[DFT (PBEsol)] monoclinic HfO₂, selenium dopant on an oxygen site (SeO), 3-fold O site, charge state 0, Se displaced off the site: interatomic distance between Se and the closest of the hafnium atoms neighboring it or its unrelaxed position = 2.45 angstrom, stretching constant k(Se–Hf) for the nearest Hf among atoms neighboring Se or its starting site = 12.6 eV/Å², Se–Hf distance for the 2nd nearest Hf atom among the neighbors of Se and of its initial site = 2.45 angstrom, Se–Hf bond-stretching force constant k (2nd closest Hf among the neighbours of Se and of its original site) = 11.3 eV/Å², interatomic distance between Se and the closest of the oxygen atoms neighboring it or its unrelaxed position = 2.65 angstrom, stretching constant k(Se–O) for the nearest O among atoms neighboring Se or its starting site = 4.2 eV/Å²